First-principles data

* GaN:Si (P6₃mc) with [Si] = 6.1×10²⁰ cm⁻³ (1.39% of N sites), periodic dopants in the neutral charge state, lattice vectors of the r2SCAN-relaxed undoped host, spin-orbit effects omitted: LAK on r2SCAN geometries (remark: not checked against measurements; the valence band edge is ill-defined) calculated mean energy of the lowest minority-spin impurity band in the gap (above the valence band edge) 0.70 eV, calculated bottom of the lowest minority-spin impurity band in the gap (above the valence band edge) 0.66 eV, calculated top of the lowest minority-spin impurity band in the gap (above the valence band edge) 0.72 eV, filling of the lowest minority-spin impurity band in the gap 100 %, share on Si of the lowest minority-spin impurity band in the gap 22 %, share on Si's neighbors of the lowest minority-spin impurity band in the gap 26 %
* rearranged, initially bare monoclinic HfO₂(001) surface in which 2.8 O atoms per nm² have each been replaced by 2 Br, periodic surface cell, 1.05 nm² in area: r2SCAN+rVV10 (remark: a rebuilt layer, which a real surface needn't reach) number of broken back bonds in the cell 4
* amorphous InGaZnO4 (cooled at 270 K/ps), Ga atom (bonded to 4 O; 3.82 Å from the defect) at an O vacancy holding two H (charge 0; as two H on metals; the missing O was bonded to 2 Ga and 1 Zn; nearest metals Zn at 1.8 Å, Ga at 2.0 Å, Ga at 2.2 Å, In at 3.6 Å and Zn at 3.7 Å): r2SCAN meta-GGA (remark: not checked against measurements; a learned potential made the glass; includes a lasting rearrangement of the glass; with the core hole its sign may differ) initial-state Ga 1s binding-energy shift (relative to its element's mean in the defect-free film) 0.59 eV, initial-state Ga 1s binding-energy shift (relative to the same atom without the defect) -0.08 eV
* surface-bound PF on PtSi (011) in the b < a < c axis setting, Si-terminated: r2SCAN+rVV10//rev-vdW-DF2 (remark: the same calculation in rev-vdW-DF2 missed its lab check) formation energy (against HF(g), PH3(g) and H2(g)) -0.75 eV